Calculations on Cs2SnCl4Br2 (space group I4/mmm) with HSE06 yield a cell volume per atom of 35.3 A^3/atom.
With PBEsol, we obtain for monoclinic CdMg4GeS4Te2 (space group Cm, monoclinic) a cell volume per atom of 20.7 A^3/atom.
Calculations on cubic AgPdYMg (space group F-43m, cubic) with PBEsol yield a cell volume per atom of 19.5 A^3/atom.
Calculations on monoclinic Ga3AlCu4Te8 (space group C2, monoclinic) with SevenNet-0 (machine-learned potential) yield a cell volume per atom of 28.1 A^3/atom.